Simulation summary

- NbTaTl$_{2}$Zn$_{4}$ [P4/mmm], 2 + 2 superlattice: r2SCAN formation energy 0.15 eV/atom
- Br$_{2}$CaPbSe$_{2}$Tl$_{2}$ [R3m], 1 + 1 superlattice: r2SCAN+rVV10 formation energy -1.26 eV/atom
- YNiCuCd [R3m]: PBEsol formation energy -0.21 eV/atom
- antiperovskite Ba3SnO [Pm-3m]: SOGGA formation energy -1.49 eV/atom